DFT results

Q: What does HISS give for a missing In atom near the interface of Al$_2$O$_3$ on In$_{0.5}$Ga$_{0.5}$As(001) terminated by cations (9.3 Å into the In0.5Ga0.5As from interface 2, the lower cation-terminated (001) face of In0.5Ga0.5As against Al2O3, at a site bonded to 4 As) (remark: one site in one model; a metastable level in HSE06; the same calculation in HSE06 missed its lab check)?
A: The -1/-2 trap level above the In$_{0.5}$Ga$_{0.5}$As valence band edge is 0.56 eV.